Calculated properties

- 4H-silicon carbide (P63mc, no. 186), S–B complex (SC–BSi), 4H polytype, charge 0, spin 1/2, on the hexagonal site of C and the hexagonal site of Si, about Cs symmetry, nucleus: Si with 4 C at 1.88 to 1.89 Å, 3.1 Å from the atom with the most spin, mean of 2 alike: DFT-HSE06 (remark: the cell is far too small for this state; sensitive to the k-mesh; rough, as it's sensitive to the k-mesh; the isotropic part lacks core polarization) A_iso(²⁹Si) -25.5 MHz, axial spin-dipolar term b of the ²⁹Si A-tensor (A∥ = a_iso + 2b) -1.44 MHz
- diamond cubic silicon (Fd-3m, no. 227), Zn–Se complex (ZnSi–SeSi), charge +1, spin 1/2, about Cs symmetry, nucleus: Si with 4 Si at 2.35 to 2.37 Å, 2.35 Å from the atom with the most spin, mean of 2 alike: DD-PBE0 on HSE06 geometries (remark: probably depends on the cell's size; the isotropic part lacks core polarization) A_iso(²⁹Si) -4.37 MHz, axial spin-dipolar term b of the ²⁹Si A-tensor (A∥ = a_iso + 2b) -4.54 MHz
- beta-silicon nitride, substitutional Ag on the Si site (AgSi), charge 0, spin 3/2, about Cs symmetry, nucleus: Si with 4 N at 1.67 to 1.75 Å, 3.61 Å from the atom with the most spin, mean of 2 alike: PBEsol on HSE06 geometries (remark: the isotropic part lacks core polarization) A_iso(²⁹Si) 2.02 MHz, axial spin-dipolar term b of the ²⁹Si A-tensor (A∥ = a_iso + 2b) 0.23 MHz
- alpha-quartz SiO2 (P3221), Ga on Si's site next to Ge on Si's site, charge 0, spin 1/2, about C1 symmetry, nucleus: Si with 4 O at 1.59 to 1.62 Å, 3.52 Å from the atom with the most spin: DD-PBE0 on HSE06 geometries (remark: HSE06, which gave the structure, may spread the hole too far; the isotropic part lacks core polarization) A_iso(²⁹Si) 0.47 MHz, axial spin-dipolar term b of the ²⁹Si A-tensor (A∥ = a_iso + 2b) -0.32 MHz
- zinc-blende SiGe (F-43m), Cr on Si's site, an ordered alloy, charge 0, spin 1, about Td symmetry, nucleus: Si with 4 Ge at 2.39 to 2.40 Å, 3.92 Å from the atom with the most spin, mean of 12 alike: PBEsol on HSE06 geometries (remark: may be spin-contaminated; the isotropic part lacks core polarization) A_iso(²⁹Si) -9.29 MHz, axial spin-dipolar term b of the ²⁹Si A-tensor (A∥ = a_iso + 2b) 0.23 MHz